Simulation summary

* Rh-Cu-Zn compound RhCu2Zn5 [C2/m], neutral vacant Zn site (VZn) (next to 4 Cu, 2 Rh and 6 Zn), calculated in a cell of 32 atoms: r²SCAN+D3(BJ)-ATM DOS near E_F (about ±0.4 eV) 0.273 states/eV per atom
* Ta5WC6 (tantalum tungsten carbide) [C2/m]: DFT (r2SCAN) DOS near E_F (about ±0.4 eV) 0.328 states/eV per atom